DFT results

crystal & space group & case & functional & calculated E_gap [eV] \\
\hline
La6PAs5 & C2/m & +4.5% shear strain between [001] and [010] & HSE06 hybrid DFT & 0.00 \\
orthorhombic Au2GaPb2 & Cmc2_1 & uniaxial [100] strain of -0.75% & HSE06 hybrid DFT & 0.00 \\